Calculated properties

At the r2SCAN+rVV10 level, MgMoN2 (P63/mmc, No. 194) shows a magnetic moment of 0.0 μB per atom.

At the r2SCAN level, Mn5Ga2Si (I4/mmm, No. 139) (remark: the magnetic order is undecided) shows a magnetic moment of 0.8 μB per atom.

According to r2SCANh, Cu2Al2TeSe3 (C2, No. 5) has a magnetic moment of 0.0 μB per atom.

According to r2SCAN, double perovskite Ba2DyReO6 (remark: 4f moments left out) has a magnetic moment of 0.0 μB per atom.

At the r2SCAN+rVV10 level, ZnCrO4 (Cmcm) shows a magnetic moment of 0.0 μB per atom.

At the r2SCAN level, CePd2Zn3 (P6/mmm, No. 191) (remark: the magnetic order is undecided) shows a magnetic moment of 0.2 μB per atom.

At the r2SCAN level, Sc2Ge2O7 (P21/m, No. 11) shows a magnetic moment of 0.0 μB per atom.

According to r2SCAN, YHf2N2 (Immm, No. 71) has a magnetic moment of 0.0 μB per atom.